Calculated properties

At the HISS level, Nb3Ag2 (space group Fmmm) shows a density of states within about 0.4 eV of the Fermi energy of 0.491 states/eV per atom.
At the BEEF-vdW level, Hf2Nb2VC5 (space group R-3m) shows a density of states within about 0.4 eV of the Fermi energy of 0.336 states/eV per atom.
According to BEEF-vdW, a V_Au⁰ center (site 2 of 5) in Au12CuIn3 (space group P4/mmm, No. 123) (supercell size: 32 atoms) has a density of states within about 0.4 eV of the Fermi energy of 0.331 states/eV per atom.
At the r2SCAN level, CaAl3Ge (space group P1) shows a density of states within about 0.4 eV of the Fermi energy of 0.397 states/eV per atom.
At the TM level, a Li_Sc center in rock-salt SSc (dopant: Li, 6.25%) shows a density of states within about 0.4 eV of the Fermi energy of 0.490 states/eV per atom.
According to BEEF-vdW, Ir2Ni8Zn (space group C2/m, No. 12) has a density of states within about 0.4 eV of the Fermi energy of 1.532 states/eV per atom.
According to HSE06, a Pd_Ni center (next to 1 Pt and 7 Si) in Ni3PtSi5 (space group P3m1, No. 156) (1 in every 12 substituted) has a density of states within about 0.4 eV of the Fermi energy of 0.240 states/eV per atom.
At the PBEsol level, a neutral Zr vacancy (14-fold site) in Zr6NiGa2 (space group P-62m) (27-atom cell) shows a density of states within about 0.4 eV of the Fermi energy of 1.070 states/eV per atom.
At the r2SCAN level, Sr3Pd7Al2 (space group C2/m) shows a density of states within about 0.4 eV of the Fermi energy of 0.368 states/eV per atom.
At the vdW-DF3-opt2 level, In4GeS3 (space group Pmmn) shows a density of states within about 0.4 eV of the Fermi energy of 0.253 states/eV per atom.
According to r2SCAN+SOC, Ta3W2Mo (space group Cmmm) has a density of states within about 0.4 eV of the Fermi energy of 0.758 states/eV per atom.
At the PBEsol level, Al3Ge2Mg3Pt (space group P-62m, No. 189) (remark: doubtful) shows a density of states within about 0.4 eV of the Fermi energy of 0.231 states/eV per atom.
According to r2SCAN, a Pd_Pt center in Pt2Ta5V (space group P-4m2, No. 115) (1 in every 8 substituted) has a density of states within about 0.4 eV of the Fermi energy of 0.841 states/eV per atom, a spin polarization near EF of 11.80 %, a total spin magnetic moment of the cell of 3.932 μ_B and a largest atomic spin magnetic moment of 1.255 μ_B.
According to r2SCAN+SOC, a V_Cu⁰ center (site 1 of 3) in Cu5Rh3 (space group R-3m, No. 166) (supercell size: 32 atoms) has a density of states within about 0.4 eV of the Fermi energy of 0.936 states/eV per atom.
According to PBEsol, an As_S⁰ center (site 2 of 2) in AsS2Sc4Si (space group P2/m, No. 10) (supercell size: 32 atoms) has a density of states within about 0.4 eV of the Fermi energy of 0.268 states/eV per atom.
According to HSE06, CoSnTi4 (space group P4/mcc, No. 124) has a density of states within about 0.4 eV of the Fermi energy of 0.853 states/eV per atom.